DFT results

Q: What does SevenNet-l3i5 (machine-learned potential) give for ordered NbW₀.₅Mo₁.₅ in #35 (remark: without LO-TO splitting)?
A: The ω_max(Γ) is 221 cm-1.